Task: estimate the PBEsol result for the band of the torsion of OH bonded to Si (one mode per cell) at the reacting site after the step O-SiMe3* + HfCl4 → O-HfCl3* + SiMe3Cl (earlier: SiMe3(NMe2) binds at O-H and loses NMe2 as HNMe2) on SiO₂(101) (α-cristobalite, 4.9 single silanols/nm²) (1.6 nm² supercell) (remark: such values missed their lab check in r2SCAN+rVV10; the product may have lower forms).
Answer: band position (harmonic approximation) 527 cm^-1